Simulation summary

r2SCAN+rVV10 predicts that orthorhombic scandium telluride ScTe2 (Immm) has a density ρ of 6.15 g/cc, a ΔE vs. competing phases of 56 meV/atom, a cohesive energy Ec of 4.22 eV per atom and a total DOS at the Fermi energy of 0.28 per eV per atom.
DFT (r2SCAN) gives monoclinic ordered TiGe0.75Si0.25 (P21/m) a density ρ of 5.81 g/cc, a ΔE vs. competing phases of 32 meV/atom, a cohesive energy Ec of 5.04 eV per atom and a total DOS at the Fermi energy of 0.22 per eV per atom.
DFT (r2SCAN) predicts that hexagonal ScAg5 intermetallic (P-62m) has a density ρ of 9.06 g/cc, a ΔE vs. competing phases of 56 meV/atom, a cohesive energy Ec of 3.16 eV per atom and a total DOS at the Fermi energy of 0.56 per eV per atom.
DFT (r2SCAN) gives triclinic Pt4As8H (P1) (NSP calculation) a density ρ of 10.12 g/cc, a cohesive energy Ec of 4.11 eV per atom and a total DOS at the Fermi energy of 0.329 per eV per atom.
DFT (r2SCAN) predicts that ReIrGa5Si (C2/m) has a density ρ of 8.87 g/cc, a ΔE vs. competing phases of 107 meV/atom, a cohesive energy Ec of 4.43 eV per atom and a total DOS at the Fermi energy of 0.35 per eV per atom.
DFT (r2SCAN) predicts that FeB-type HfSi (Pnma) has a density ρ of 10.13 g/cc, a ΔE vs. competing phases of -84 meV/atom, a cohesive energy Ec of 6.37 eV per atom and a total DOS at the Fermi energy of 0.19 per eV per atom. As measured, HfSi (Pnma) has a density of 10.27 g/cm³ (FeB type).
r2SCAN+rVV10 gives monoclinic Sn3O2Br2 (P21/m) a density ρ of 5.09 g/cc, a ΔE vs. competing phases of 71 meV/atom and a cohesive energy Ec of 3.85 eV per atom.
DFT (r2SCAN) gives tetragonal Nb3Co2Au3 intermetallic (P4mm) a density ρ of 12.89 g/cc, a ΔE vs. competing phases of 41 meV/atom, a cohesive energy Ec of 4.98 eV per atom and a total DOS at the Fermi energy of 0.69 per eV per atom.
r2SCAN+rVV10 predicts that tetragonal indium gallium sulfide In2Ga4S9 (P-4n2) has a density ρ of 3.82 g/cc, a ΔE vs. competing phases of 73 meV/atom and a cohesive energy Ec of 3.74 eV per atom.
DFT (r2SCAN) gives trigonal magnesium platinum telluride Mg3Pt8Te11 (P-3) a density ρ of 8.20 g/cc, a ΔE vs. competing phases of 50 meV/atom, a cohesive energy Ec of 3.96 eV per atom and a total DOS at the Fermi energy of 0.34 per eV per atom.
DFT (r2SCAN) gives tetragonal Sc2GeSe (P4/nmm) a density ρ of 4.80 g/cc, a ΔE vs. competing phases of 62 meV/atom, a cohesive energy Ec of 4.98 eV per atom and a total DOS at the Fermi energy of 0.26 per eV per atom.
DFT (r2SCAN) predicts that monoclinic sodium holmium titanium oxide NaHoTi2O6 (P21/m) has a density ρ of 5.79 g/cc and a ΔE vs. competing phases of 26 meV/atom.
r2SCAN+rVV10 predicts that PbTe15S7O52(SO4) (P1) (no spin) has a density ρ of 4.76 g/cc and a cohesive energy Ec of 4.04 eV per atom.
DFT (r2SCAN) predicts that orthorhombic lead gallium fluoride PbGaF5 (P212121) has a density ρ of 6.68 g/cc and a cohesive energy Ec of 4.22 eV per atom.
DFT (r2SCAN) predicts that ZnMoO4 (P-1) has a density ρ of 4.34 g/cc, a ΔE vs. competing phases of -24 meV/atom and a cohesive energy Ec of 5.06 eV per atom. Measurements on it find a density of 4.34 g/cm³.
DFT (r2SCAN) gives monoclinic strontium cerium oxide Sr3Ce4O9 (C2/m) a density ρ of 5.95 g/cc, a ΔE vs. competing phases of 33 meV/atom and a cohesive energy Ec of 6.30 eV per atom.
vdW-DF3-opt2 predicts that trigonal ordered MoSe0.5S1.5 (P3m1) has a density ρ of 5.53 g/cc and a ΔE vs. competing phases of 7 meV/atom.
DFT (r2SCAN) predicts that Ca3LaFe8As8 (P222) has a density ρ of 5.78 g/cc, a ΔE vs. competing phases of 23 meV/atom, a cohesive energy Ec of 4.14 eV per atom and a total DOS at the Fermi energy of 0.21 per eV per atom.
DFT (r2SCAN) predicts that Ni3N (Cmmm) has a density ρ of 8.04 g/cc, a ΔE vs. competing phases of 95 meV/atom, a cohesive energy Ec of 4.60 eV per atom and a total DOS at the Fermi energy of 0.80 per eV per atom. In the lab, Ni3N (P6322) shows a density of 7.91 g/cm³ (X-ray).
r2SCAN+U gives monoclinic KCoP2O7 (P21/c) a density ρ of 3.15 g/cc and a ΔE vs. competing phases of -17 meV/atom.
DFT (r2SCAN) predicts that rhombohedral lithium titanium boride LiTiB3 (R-3m) has a density ρ of 2.96 g/cc, a ΔE vs. competing phases of 2 meV/atom, a cohesive energy Ec of 5.73 eV per atom and a total DOS at the Fermi energy of 0.10 per eV per atom.
DFT (r2SCAN) predicts that monoclinic manganese silicide Mn5Si (C2/m) has a density ρ of 6.12 g/cc, a ΔE vs. competing phases of 71 meV/atom, a cohesive energy Ec of 3.58 eV per atom and a total DOS at the Fermi energy of 0.76 per eV per atom.
DFT (r2SCAN) predicts that cubic NbPtIn intermetallic (F-43m) has a density ρ of 11.03 g/cc, a ΔE vs. competing phases of 11 meV/atom and a cohesive energy Ec of 5.38 eV per atom.
r2SCAN+rVV10 gives Cs4Li3SiSbAs2Te (P2/m) (no spin) a density ρ of 4.15 g/cc and a cohesive energy Ec of 2.76 eV per atom.
r2SCAN+rVV10 gives tetragonal Ba2CBi (I-42d) a density ρ of 6.02 g/cc, a ΔE vs. competing phases of 62 meV/atom and a cohesive energy Ec of 4.44 eV per atom.
DFT (r2SCAN) predicts that orthorhombic Sc7TiV7O28(CO4) (Fmm2) has a density ρ of 3.81 g/cc, a ΔE vs. competing phases of 38 meV/atom and a cohesive energy Ec of 6.42 eV per atom.
DFT (r2SCAN) gives monoclinic sodium niobium nitride NaNbN2 (C2/c) a density ρ of 4.92 g/cc, a ΔE vs. competing phases of -146 meV/atom and a cohesive energy Ec of 5.27 eV per atom.
DFT (r2SCAN) predicts that orthorhombic calcium aluminum thorium oxide CaAl2ThO6 (Pmc21) has a density ρ of 6.64 g/cc, a ΔE vs. competing phases of 35 meV/atom and a cohesive energy Ec of 6.78 eV per atom.
DFT (r2SCAN) gives rhombohedral barium manganese titanium oxide Ba2MnTiO6 (R3m) a density ρ of 6.01 g/cc, a ΔE vs. competing phases of -3 meV/atom and a cohesive energy Ec of 5.93 eV per atom.
r2SCAN+rVV10 predicts that monoclinic bismuth indium selenide BiIn3Se6 (C2/m) has a density ρ of 6.22 g/cc and a cohesive energy Ec of 3.27 eV per atom.
r2SCAN+rVV10 gives monoclinic Pb2InTe2Br (P21/m) a density ρ of 7.23 g/cc, a ΔE vs. competing phases of 17 meV/atom and a cohesive energy Ec of 3.12 eV per atom.
DFT (r2SCAN) gives tetragonal Sc3CoGa2 intermetallic (P4/mmm) a density ρ of 5.21 g/cc, a ΔE vs. competing phases of 8 meV/atom, a cohesive energy Ec of 4.32 eV per atom and a total DOS at the Fermi energy of 0.37 per eV per atom.